First-principles data

Al3In2BAs6 [Cm, no. 8], neutral aluminum monovacancy (site 1 of 3), 36-atom cell, from the pure elements | PBEsol | energy of formation: 3.30 eV
AlScMgO4 [Imma, no. 74], neutral antisite scandium on the aluminum sublattice, 28-atom cell, from the pure elements | vdW-DF-cx (remark: doubtful: it includes the strain energy of another functional's geometry) | energy of formation: -1.43 eV
Zn2Hg2MgTe5 [Cm, no. 8], neutral zinc monovacancy (site 2 of 2), 30-atom cell, from the pure elements | PBEsol | energy of formation: 1.94 eV
CuCo4Ta [F-43m, no. 216], neutral cobalt monovacancy, 24-atom cell, from the pure elements | r²SCAN | energy of formation: 1.07 eV
ScHf5Si4 [P4/m], neutral Si vacancy, 40-atom cell, from the pure elements | HSE06 (remark: doubtful: it includes the strain energy of another functional's geometry) | energy of formation: 3.57 eV
Al7Ag [R-3m, no. 166], neutral aluminum self-interstitial, 32-atom cell, Ag-rich | SevenNet-0 (machine-learned potential) | energy of formation: 2.43 eV
MoW5N6 [P3m1, no. 156], neutral nitrogen monovacancy (site 3 of 6), 48-atom cell, from the pure elements | PBEsol | energy of formation: 1.76 eV
MoW3Ta3 [R3m, no. 160], neutral molybdenum monovacancy, 28-atom cell, from the pure elements | PET-OMAD-S (machine-learned potential) | energy of formation: 4.55 eV